Calculated properties

Formula  System  Functional  Remark  Highest harmonic vibrational frequency of the defect atoms (host fixed) [cm-1]  net Bader charge of that chlorine atom [e]
Cl interstitial defect in amorphous InGaZnO4  charge -1, as a chloride ion, with Cl bonded to In at 2.47 Å, In at 2.68 Å, Zn at 2.70 Å, In at 2.82 Å  DFT-r2SCAN  a learned potential made the glass  283  -0.66